Computed values

Crystal & Case & Functional & Shortest P-Ru distance from the solute [Å] & Bader charge of the P solute [e] & Voronoi volume of the P solute [Å³] \\
\hline
P at the (11-23)[1-100] symmetric tilt grain boundary in hcp Ru & most stable site, one solute atom per 0.83 nm² & DFT-r2SCAN & 2.40 & -0.28 & 13.8 \\